* Cs2PbZn2S4 (C2/m), (010) surface, 4.0 Å film: HSE06 hybrid DFT EA 1.9 eV